{"compound": "gas-phase dissociative electron attachment e⁻ + Ir(thd)(CO)2 → Ir(CO)2⁻ + thd", "system": "thd: 2,2,6,6-tetramethyl-3,5-heptanedionato", "method": "PBE0-D3(BJ)//ωB97X-D3(BJ)", "remark": "not checked against measurements", "thermodynamic energy threshold E_thr at 0 K [eV]": 2.60}
{"compound": "clean Ru(0001)", "system": "N atom (bonded to 3 Ru of the surface) of adsorbed atomic N, coverage 0.99 per nm²", "method": "r2SCAN on r2SCAN+rVV10 geometries", "Bader charge on N in the ground state [e]": -0.84, "QTAIM charge of N in the presence of the core hole, including the hole's charge [e]": -0.89, "core-hole-induced increase in the adsorbate's Bader electron count (overestimates CT)": 1.05}
{"compound": "vitreous Si4O5N2", "system": "reaction Si-O + H2O → Si-OH + H-O of one molecule with one Si-O bond, at one 1.64 Å bond picked for a low transition state, with the attacked Si bonded to 3 O and 1 N, and the leaving O to 2 Si at an angle of 94° to the bond", "method": "PBE0-D3(BJ) on r2SCAN+rVV10 geometries", "remark": "a learned potential made the glass", "computed supercell bandgap at the Γ point prior to insertion of the molecule [eV]": 5.80, "computed zone-center band gap of the supercell with the intact molecule next to the reaction site [eV]": 5.83, "computed gamma-point energy gap of the simulation cell at the TS geometry [eV]": 5.89, "computed supercell band gap at Γ in the product state [eV]": 5.74}
{"compound": "AgCl(100)", "system": "reaction Ag* + SMe2(g) → Ag(SMe2)* at a top Ag atom (originally bonded to 4 Cl), 1.81 nm² cell", "method": "rev-vdW-DF2//r2SCAN+rVV10", "remark": "not checked against measurements; the whole slab distorted, so it may not be the real surface", "ligand uptake energy (negative = exothermic) [eV]": -0.84}
{"compound": "Al-doped monoclinic Hf0.5Zr0.5O2 (P21/c) with Al on 6.25% of cation sites and charge-compensating vacancies on 1.56% of O sites", "system": "clamped to the polar phase's (001) plane at +1% biaxial strain, in its own lowest orientation, one quasi-random Hf15Zr15Al2O63 cell", "method": "r2SCAN+rVV10", "remark": "not checked against measurements", "shortest cell edge in the pseudocubic setting [Å]": 5.069, "intermediate pseudocubic lattice constant [Å]": 5.156, "longest pseudocubic lattice constant [Å]": 5.293}
{"compound": "α-quartz SiO2", "space_group": "P3_221, No. 154", "system": "C_Si-Ge_Si associate, charge +1, spin 1/2, about C1 symmetry, nucleus: C with 3 O at 1.27 to 1.28 Å, part of the defect, 2.48 Å from the atom with the most spin", "method": "DD-PBE0 on HSE06 geometries", "A_iso(¹³C) [MHz]": 0.11, "axial component b of the carbon-13 hyperfine tensor (A∥ = a + 2b) [MHz]": 1.07, "integrated spin magnetization in the atom's Voronoi volume [electrons]": -0.001}
{"compound": "gaseous TiCp(OMe)2", "system": "name: (cyclopentadienyl)dimethoxotitanium", "method": "ωB97M-V without VV10//ωB97X-D3(BJ)", "remark": "not checked against measurements", "static electronic polarizability (α_xx + α_yy + α_zz)/3 [Å³]": 18.0}
{"compound": "CH2NH2* on tetragonal MoSi2(110) (Mo/Si termination)", "method": "r2SCAN+rVV10//rev-vdW-DF2", "remark": "the same calculation in rev-vdW-DF2 missed its lab check", "reaction energy to form it from the gases CH4, NH3 and H2 [eV]": 0.57}
{"compound": "clean TiN(100) surface", "system": "reaction Ru(tmm)(CO)3 → Ru(tmm)(CO)2* + CO* (Ru(tmm)(CO)3 = tricarbonyl(trimethylenemethane)ruthenium) at a full inhibitor layer of hexafluoroacetylacetone (enol) (bound by Hhfac → C5HO2F6* + ½ H2; 2.8 per nm²), less one molecule per cell,, 1.78 nm² cell", "method": "r2SCAN+rVV10", "remark": "its electronic state is in doubt; the inhibitors move aside, over an unknown barrier", "r‡(Ru–C) for the reacting atoms [Å]": 2.44, "r‡(C–Ti) for the reacting atoms [Å]": 3.51}
{"compound": "star-C4 adsorbed on Mo(321)", "system": "star-C4: three bare carbon atoms around a fourth", "method": "rev-vdW-DF2", "nearest surface Mo distance from adsorbate C [Å]": 1.94, "longest C-C bond length in the adsorbate [Å]": 1.47}
{"compound": "alpha-GaN", "system": "Se_N, charge +1, no free-carrier scattering, 1e20 defects/cm³, 300 K, relaxation-time approximation", "method": "HSE06 (partly with r2SCAN force constants) + T-matrix and Boltzmann transport", "remark": "the same calculation in r2SCAN missed its lab check on dopants that give free carriers; the defect's scattering is probably a little low", "vibrational frequency below which modes carry 50% of the phonon heat flux [THz]": 2.0, "cutoff phonon mean free path for 50% accumulation of κ_lat [nm]": 850}
{"compound": "Si(100)-(2×1), with one H on each dimer atom", "system": "Mo atom (in ClMoO2; bonded to 2 O and Cl, and to Si of the surface) of the adsorbed product of the step Si-H* + MoO2Cl2 → Si-MoO2Cl* + HCl, coverage 0.85 per nm²", "method": "r2SCAN on r2SCAN+rVV10 geometries", "remark": "the product may have lower forms", "Bader charge on Mo in the ground state [e]": 2.00}
{"compound": "fragmentation of adsorbed CH3NH2 into CH3 and NH2 adspecies on Al-terminated Al3Ti(110)", "method": "optB88-vdW//rev-vdW-DF2", "remark": "the same calculation in rev-vdW-DF2 missed its lab check", "activation energy from the adsorbed reactant [eV]": 1.87, "transition-state energy relative to the gas-phase reactant [eV]": 0.81}
{"compound": "cubic Cu", "space_group": "Fm-3m, No. 225", "system": "suspended (111)-oriented film, 1.86 nm in thickness,, 9 atomic layers, 300 K, current along [10-1]", "method": "RPBE on rescaled r2SCAN geometries", "remark": "not checked against measurements", "Sharvin conductance per unit width with E_F shifted by -0.2 eV [G₀/nm]": 27.2, "Sharvin conductance per unit width with E_F shifted by -0.1 eV [G₀/nm]": 27.6, "Sharvin conductance per unit width with E_F shifted by +0.1 eV [G₀/nm]": 28.0, "Sharvin conductance per unit width with E_F shifted by +0.2 eV [G₀/nm]": 28.2}
{"compound": "hexagonal niobium silicide (NbSi2)", "space_group": "P6_222, No. 180", "system": "Nb lattice sites left vacant at random, 3.2 per 100 lattice sites, or 10% of the Nb sites, atoms at rest, averaged over directions", "method": "LDA + Kubo-Greenwood on PBEsol geometries", "remark": "not checked against measurements", "residual electrical resistivity [μΩ cm]": 173, "ρ_res/c (c = defect concentration) [μΩ cm per % of sites]": 54}
{"compound": "B2 RuAl", "space_group": "Pm-3m, No. 221", "system": "vanadium on the Al site", "method": "DFT-r2SCAN", "remark": "not checked against measurements", "relaxation volume ΔV_rel [Å³]": -0.1, "dE_f/dε for biaxial strain in the (001) plane, tension positive [meV/%]": 2, "formation energy change per unit tensile strain under [100] uniaxial stress [meV/%]": 1}
{"compound": "gaseous MoO2MeCl", "system": "name: chloro(methyl)dioxomolybdenum", "method": "B2GP-PLYP-D3(BJ)//ωB97X-D3(BJ)", "remark": "not checked against measurements", "AIE (cation rearranges) [eV]": 9.55, "vertical first electron affinity [eV]": 1.22, "adiabatic electron affinity (EA_a) [eV]": 1.93, "vertical photodetachment energy of the anion [eV]": 2.27}
{"compound": "a-InGaZnO (In:Ga:Zn = 5:1:3)", "system": "O atom (bonded to 2 In and 2 Zn at 1.98 to 2.25 Å), defect-free, quenched sample 2", "method": "r2SCAN with semicore states", "remark": "such values missed their lab check; a learned potential made the glass; the sign means little, as η is near 1", "¹⁷O quadrupole coupling C_Q (eQV_zz/h) [MHz]": -2.47}
{"compound": "nonpolar o-phase (Pbcn) ZrO2 (101) film with 3 layers of metal ions and vacuum on both sides", "system": "indexed on a 5.0 × 5.6 × 5.2 Å cell, bare", "method": "r2SCAN+rVV10", "remark": "this method missed its lab check; the Pbcn crystal isn't quite a minimum; the film left that phase as it relaxed, and what it became depends on the search", "expansion (+) or contraction (−) of the 1–2 cation layer spacing relative to bulk (numbering starts at the face with the higher vacuum level) [%]": 24.0, "expansion (+) or contraction (−) of the 2–3 cation layer spacing relative to bulk (numbering starts at the face with the higher vacuum level) [%]": -34.2}
{"compound": "a-Ta2O5 with an OH site density of 4.7 sites/nm²", "system": "reaction O-H* + HfI4 → O-HfI3* + HI, 1.27 nm² cell", "method": "HSE06-D3(BJ)//r2SCAN+rVV10", "remark": "not checked against measurements; one patch of a glass that a learned potential made; the slab has a lower form", "energy of the adsorbed products relative to the separated reactants [eV]": -2.75, "reaction energy to the fully separated products, referenced to the separated reactants [eV]": -2.10, "ΔE_des (gaseous product) [eV]": 0.66}
{"compound": "a-TiO2 with an OH site density of 4.1 sites/nm²", "system": "reaction C4H12NSi* + H2 → C4H13NSi + H* at a full inhibitor layer of bis(dimethylamino)dimethylsilane (bound by SiMe2(NMe2)2 + H* → SiC4H12N* + C2H7N; 2.0 per nm²), 1.46 nm² cell", "method": "optB88-vdW//r2SCAN+rVV10", "remark": "r2SCAN+rVV10 missed its lab check on layers' densities and losses; one patch of a glass that a learned potential made", "energy of the adsorbed products relative to the separated reactants [eV]": 0.87, "reaction energy to the fully separated products, referenced to the separated reactants [eV]": 2.25, "ΔE_des (gaseous product) [eV]": 1.37}
{"compound": "GeH4(ads) on clean Ta(110)", "system": "coverage 0.81 per nm², reacted: split into GeH (on Ta) and 3 × H (on Ta), 3 Ge-H bonds opened", "method": "r2SCAN+rVV10", "minimum Ge-Ta distance between adsorbate Ge and surface Ta [Å]": 2.56, "minimum H-Ta distance between adsorbate H and surface Ta [Å]": 1.98}
{"compound": "gaseous ZrCl2(NMe2)⁺", "system": "singlet, cation of: dichloro(dimethylamido)zirconium", "method": "ωB97X-D3(BJ)", "ZPVE [eV]": 2.321}
{"compound": "In-substituted wurtzite Ga0.75Sc0.25N (8.33% cation-site substitution)", "system": "stress-free, one quasi-random Ga32Sc12In4N48 cell", "method": "DFT (LDA)", "remark": "not checked against measurements", "c-axis longitudinal speed of sound under open-circuit conditions [km s⁻¹]": 7.06}